Simulation summary

Formula  Space group  System  Functional  Remark  Result
GaScIn₂N₄  Cm, #8  -  DFT (r2SCAN)  without LO-TO splitting  highest Γ-point phonon frequency 620 cm^-1
Pb₂Sn₂SSe₃  Pmm2, #25  +1.5% uniaxial strain along [010]  DFT (r2SCAN)  -  lattice parameter a 4.248 angstrom; unit-cell edge length b 6.175 angstrom; unit-cell parameter c 8.647 angstrom; D_calc 6.741 g/cm3; ⟨d_NN⟩ 2.908 angstrom; minimum distance from Se to its nearest neighbors 2.922 angstrom
Al₂In₂PAsSb₂  Cm, #8  -  DFT (r2SCAN)  -  average bond length from In to its 4 closest atoms 2.709 angstrom; average bond length from Al to its 4 closest atoms 2.563 angstrom
Cs2AuAlH6  Cm  -  DD-RSH-CAM  -  computed VBM–CBM gap 5.96 eV
SrCa2Zn  P4mm  -  hybrid DFT (HSE06)  without LO-TO splitting  highest Γ-point phonon frequency 148 cm^-1
CsRbCa₂Sb₂  P4mm, #99  -  hybrid DFT (HSE06)  -  atomic volume 42.7 Å3/atom
Mo₂RuIr₅Al₄  I4/mmm, #139  -  DFT (PBEsol)  -  electronic DOS in a window of about ±0.4 eV centered on the Fermi energy 0.320 states/eV per atom; G_Hill 156.2 GPa; E_Hill 393.2 GPa; highest Γ-point phonon frequency of the simulation cell 382.9 cm^-1; Poisson's ratio from the Hill-averaged bulk and shear moduli 0.259; aggregate compressional wave velocity V_P 5.904 km s⁻¹
CuSiAsS  R3m, #160  -  DFT (PBEsol)  -  formation energy per atom -0.30 eV atom⁻¹